Formula & Symmetry & Case & Functional & Remark & Result \\
\hline
GaB2NAs2 & P3m1 & - & r²SCAN & - & theoretical band gap 0.26 eV \\
Ti3Au & P4/mmm & +2% biaxial strain in the (001) plane & EAM (force field) & doubtful: it relaxed to a cell whose proportions differ from the given one's by over 8%; without LO-TO splitting & highest zone-center phonon frequency 257 cm-1 \\